Mo(100)/ZrSiO₄(100) stack, fit 2; r2SCAN+rVV10 (remark: this method failed a lab check: work of separation); work of separation W_sep 1.52 J/m^2
PtSe2 on MoTe2; r2SCAN+rVV10 with HSE06 band edges; Ec(PtSe₂) - Ec(MoTe₂) -0.271 eV